α-cristobalite SiO2(101) with 4.9 single silanols per nm², band of the O-H stretch of hydrogen-bonded OH bonded to Si (one mode per cell) at the reacting site after the step O-HfI3* + NH3 → O-HfI2(NH2)* + HI (earlier: HfI4 binds at O-H and loses I as HI), 1.6 nm² cell by r²SCAN+rVV10 (remark: the product may have lower forms) => mean length of the stretching bonds 0.993 Å, Cartesian force constant between the bond's two atoms (along the bond) 35.0 eV/Å², hydrogen-bond length from H to N 1.82 Å
monoclinic HfO2 [P21/c, no. 14], (W_Hf + H_i) complex, net spin 2 μB at charge -1 and 1 μB at charge -2, in a metastable form at charge -2 by HISS (remark: from an extrapolated curve; such barriers missed their lab check, and real ones can be far lower) => Marcus capture barrier (electron capture at charge -1) 0.22 eV
hexagonal La2O3 [P-3m1], Al on La's site next to Hf on La's site, charge +1, atom: Al with 4 O at 1.77 to 1.81 Å, part of the defect by PBEsol ΔSCF on r²SCAN geometries (remark: such values missed their lab check, which had only other elements) => core-level Al 2p binding-energy shift (relative to Al on La's site at charge 0) 0.02 eV
a-GaZnO (Ga:Zn = 1:1), O atom (bonded to 2 Ga and 1 Zn; 3.77 Å from the defect) at interstitial H (charge -1; as a hydroxyl; nearest metals Ga at 2.5 Å, Zn at 2.6 Å, Zn at 2.7 Å, Ga at 2.7 Å and Ga at 3.6 Å) by DFT (r2SCAN) (remark: such values missed their lab check; a learned potential made the glass; metals trap two of the electrons; includes a lasting rearrangement of the glass) => quadrupole coupling C_Q of ¹⁷O 5.67 MHz, field-gradient asymmetry η 0.32
CH3CH(CH3)OH(ads) → CH3CH(CH2)OH(ads) + H(ads) on Ru(0001) with 1.3 nm⁻² of preadsorbed hexafluoroacetylacetonate, 1.59 nm² cell, hfac: hexafluoroacetylacetonate by rev-vdW-DF2 => C-H distance in the transition state (breaking bond) 1.56 Å, magnitude of the transition state's imaginary frequency (rigid slab) 938 cm-1, net Bader charge on the adsorbate in the transition state 0.01 e, zero-point correction to the forward barrier -0.13 eV
amorphous In-Ga oxide (In:Ga = 1:2), Ga atom (bonded to 4 O; 3.07 Å from the defect) at interstitial H (charge +1; as a hydroxyl; nearest metals Ga at 2.4 Å, In at 2.8 Å, Ga at 2.8 Å, In at 3.0 Å and Ga at 3.1 Å) by DFT (r2SCAN) (remark: not checked against measurements; a learned potential made the glass; without the cell's charged background, about 0.2 eV higher per unit of positive charge; with the core hole its sign may differ) => initial-state Ga 1s binding-energy shift (relative to its element's mean in the defect-free film) -0.41 eV, initial-state Ga 1s binding-energy shift (relative to the same atom without the defect) 0.19 eV
molybdenite (MoS2) [P63/mmc, no. 194], (Ti_Mo + V_S) complex, 2H polytype, at the measured lattice, charge -2, atom: Mo with 5 S at 2.37 to 2.40 Å, 2.4 Å from the defect by r²SCAN ΔSCF (remark: such values missed their lab check, which had only other elements) => core-level Mo 3d binding-energy shift (relative to the perfect crystal) -1.24 eV, initial-state part of the Mo 3d shift (relative to the perfect crystal) -1.13 eV, final-state (screening) part of the Mo 3d shift (relative to the perfect crystal) -0.11 eV
a-GaZnO (Ga:Zn = 1:5), O atom (bonded to 4 Zn at 1.93 to 2.08 Å), defect-free, quenched sample 7 by LAK on r²SCAN geometries (remark: such values missed their lab check; a learned potential made the glass) => quadrupole coupling C_Q of ¹⁷O 3.79 MHz
a-InGaO (In:Ga = 2:1), O atom (bonded to 3 In; 2.85 Å from the defect) at an O vacancy (charge 0; the missing O was bonded to 2 In and 2 Ga; nearest metals In at 1.8 Å, Ga at 1.8 Å, In at 2.1 Å, Ga at 2.3 Å and Ga at 3.7 Å) by DFT (r2SCAN) (remark: such values missed their lab check; a learned potential made the glass) => quadrupole coupling C_Q of ¹⁷O 4.98 MHz, field-gradient asymmetry η 0.14
Si2N2O [Cmc21], F on O's site, net spin 1 μB at charge 0 and 0 μB at charge -1, in a metastable form at charge 0 by DD-r²SCAN + one-dimensional multiphonon theory with HSE06 coupling (remark: one charge is never the lowest (negative U); it has rearranged away from the named sites; one vibration describes it poorly; depends on where the coupling is taken; such values missed their lab check badly, and real capture can be far faster) => direct multiphonon capture cross-section at 300 K (electron capture at charge 0) 1.5e-14 cm²
N4Si3 [P31c, no. 159], α-Si3N4-type structure, in tension along [0001], other stresses relaxed by DFT (r2SCAN) => strain energy (at 15% tensile strain) 251.2 meV/atom, strain energy (at 17.5% tensile strain) 328.6 meV/atom, strain energy (at 20% tensile strain) 411.6 meV/atom, strain energy (at 22.5% tensile strain) 498.8 meV/atom, strain energy (at 25% tensile strain) 588.2 meV/atom, strain energy (at 27.5% tensile strain) 677.5 meV/atom
bare diamond(100), with symmetric dimers (2×1), N atom (bonded to 2 C) of intact adsorbed pyridine, coverage 0.99 per nm² by r²SCAN ΔSCF on r²SCAN+rVV10 geometries (remark: less sure, as electrons probably drifted into a level that the hole pulls down) => core-level N 1s binding energy (from the vacuum level of the adsorbate-free surface, calibrated to one measured line) 403.77 eV
C-doped BaZrO3 perovskite (1 C replacing Zr per 8 f.u.), stress-free, space group Cm, pseudocubic axes a ≤ b ≤ c, single domain at 0 K and fixed strain by DFT-LDA (remark: the same calculation in r2SCAN+rVV10 missed its lab check; the cell is polar, so this may be a frozen ferroelectric's response) => mean static permittivity 36.9, static permittivity along a 35.1, static permittivity along b 37.7, static permittivity along c 37.7
Ga interstitial near the amorphous Al2O3/amorphous InGa3Zn2O8 interface, 1.3 Å into the amorphous InGa3Zn2O8 from interface 1, bonded to 4 O at charge +3, bonded to 1 Ga + 3 O at charge +1 by DFT (r2SCAN) (remark: one site in one model; includes a wider rearrangement of the stack; the defect moves or rebonds away from this site; not converged with the cell's size; an unsure charge correction; the same calculation in HSE06 missed its lab check) => effective correlation energy U (charge +2) -2.13 eV
c-AsB, (Be_B + V_B) complex, in its lowest form at each charge by hybrid DFT (HSE06) (remark: the spin is unsure; not checked against measurements) => transition level above valence band (0/-1) 0.42 eV, pressure coefficient of the transition level's height above the valence band (0/-1) -6 meV/GPa, pressure coefficient of the transition level's depth below the conduction band (0/-1) 0 meV/GPa
threefold-coordinated N with a dangling bond (bonded to three Al) near the Al2O3/Al0.25Ga0.75N(0001) interface, 1.1 Å into the Al0.25Ga0.75N from interface 2, the N face, (000-1), of Al0.25Ga0.75N against Al2O3, total charge 0, reaction: N-H → bare N + H on a nearby anion by hybrid DFT (HSE06) (remark: one path at one site in one model; not checked against measurements) => forward barrier 1.60 eV, reverse barrier 0.39 eV, reaction energy (final less initial state) 1.21 eV